crystal & case & theory & remark & result \\
\hline
amorphous-phase Al$_{3}$O$_{3}$N & reaction Al-N + H2O → Al-OH + H-N of one molecule with one Al-N bond, at one 1.89 Å bond picked as typical, with the attacked Al bonded to 2 O and 2 N, and the leaving N to 4 Al at angles of 95°, 105° and 127° to the bond, before the molecule comes & r²SCAN+rVV10 & a learned potential made the glass & Bader charge of the attacked Al 2.44 e; Bader charge of the leaving N -2.39 e \\
amorphous-phase Zr$_{2}$Al$_{2}$O$_{7}$ & reaction Al-O + NH3 → Al-NH2 + H-O of one molecule with one Al-O bond, at one 1.83 Å bond picked for a low transition state, with the attacked Al bonded to 5 O, and the leaving O to 2 Al and 1 Zr at angles of 111° and 127° to the bond, before the molecule comes & r²SCAN+rVV10 & a learned potential made the glass & Bader charge of the attacked Al 2.50 e; Bader charge of the leaving O -1.53 e \\
amorphous-phase AlN & reaction Al-N + HBr → Al-Br + H-N of one molecule with one Al-N bond, at one 1.84 Å bond picked for a low transition state and for a low product, with the attacked Al bonded to 4 N, and the leaving N to 3 Al at angles of 104° and 120° to the bond, before the molecule comes & r²SCAN+rVV10 & a learned potential made the glass & Bader charge of the attacked Al 2.41 e; Bader charge of the leaving N -2.33 e \\
amorphous-phase HfAl$_{2}$O$_{5}$ & reaction Al-O + HF → Al-F + H-O of one molecule with one Al-O bond, at one 1.74 Å bond picked as typical, with the attacked Al bonded to 4 O, and the leaving O to 3 Al at angles of 111° and 133° to the bond, in the product & r²SCAN+rVV10 & a learned potential made the glass; other bonds change too; the molecule splits at another bond first; the attacked bond doesn't fully break & Bader charge of the attacked Al 2.51 e; Bader charge of the leaving O -1.53 e; Bader charge of the molecule's F -0.89 e; Bader charge of the transferred H 0.65 e \\
amorphous-phase Al$_{2}$O$_{3}$ & reaction Al-O + HF → Al-F + H-O of one molecule with one Al-O bond, at one 1.88 Å bond picked for a low transition state, with the attacked Al bonded to 5 O, and the leaving O to 3 Al at angles of 94° and 131° to the bond, at the transition state & r²SCAN+rVV10 & a learned potential made the glass & Bader charge of the attacked Al 2.52 e; Bader charge of the leaving O -1.61 e; Bader charge of the molecule's F -0.82 e; Bader charge of the transferred H 0.70 e \\